Task: estimate the r²SCAN+rVV10 result for Eu2I3Br [P3m1].
Answer: computed band gap 0.94 eV

Q: What does DFT (r2SCAN) give for La11Zn4In9 [Cmmm]?
A: The computed band gap is 0.00 eV.